monoclinic HfO2 (P21/c), Si on Hf's site next to a vacancy of O, on the O site with 3 Hf neighbours at a mean 2.08 Å, net spin 0 μB at charge -2 and 1 μB at charge -3, in a metastable form at charge -2 by DD-r2SCAN (remark: it has rearranged away from the named sites; a lower electronic state was found; one charge is never the lowest (negative U); such values missed their lab check) -> relaxation energy in charge state -2, from the equilibrium geometry of charge state -3 1.23 eV, Huang–Rhys factor on the q = -2 potential energy surface, starting from the q = -3 structure 28, effective phonon energy ħΩ in charge state -2, along the -2/-3 configuration coordinate 39 meV, effective phonon energy ħΩ in charge state -3, along the -2/-3 configuration coordinate 33 meV
alpha-alumina, nearest-neighbor C_Al–Va_O pair, total magnetic moment 0 μB for q = +3 and 1 μB for q = +2, metastable configuration at q = +2 by HISS (remark: it has rearranged away from the named sites; one charge is never the lowest (negative U); an unsure charge correction; such values missed their lab check) -> relaxation energy in charge state +3, from the equilibrium geometry of charge state +2 1.87 eV, Huang–Rhys factor on the q = +3 potential energy surface, starting from the q = +2 structure 29, effective phonon energy ħΩ in charge state +3, along the +3/+2 configuration coordinate 59 meV, relaxation energy in charge state +2, from the equilibrium geometry of charge state +3 1.79 eV, Huang–Rhys factor on the q = +2 potential energy surface, starting from the q = +3 structure 28, effective phonon energy ħΩ in charge state +2, along the +3/+2 configuration coordinate 58 meV
4H-SiC (P63mc), Fe on Si's site, on the hexagonal site of Si, net spin 5 μB at charge -1 and 4 μB at charge -2 by HISS (remark: such values missed their lab check) -> relaxation energy in charge state -1, from the equilibrium geometry of charge state -2 0.31 eV, Huang–Rhys factor on the q = -1 potential energy surface, starting from the q = -2 structure 3.3, effective phonon energy ħΩ in charge state -1, along the -1/-2 configuration coordinate 88 meV, relaxation energy in charge state -2, from the equilibrium geometry of charge state -1 0.31 eV, Huang–Rhys factor on the q = -2 potential energy surface, starting from the q = -1 structure 3.3, effective phonon energy ħΩ in charge state -2, along the -1/-2 configuration coordinate 86 meV
diamond cubic silicon, nearest-neighbor In_Si–Feᵢ pair, total magnetic moment 4 μB for q = +1 and 3 μB for q = 0 by DD-r2SCAN (remark: such values missed their lab check) -> relaxation energy in charge state +1, from the equilibrium geometry of charge state 0 0.07 eV, Huang–Rhys factor on the q = +1 potential energy surface, starting from the q = 0 structure 3.6, effective phonon energy ħΩ in charge state +1, along the +1/0 configuration coordinate 21 meV, relaxation energy in charge state 0, from the equilibrium geometry of charge state +1 0.08 eV, Huang–Rhys factor on the q = 0 potential energy surface, starting from the q = +1 structure 3.5, effective phonon energy ħΩ in charge state 0, along the +1/0 configuration coordinate 21 meV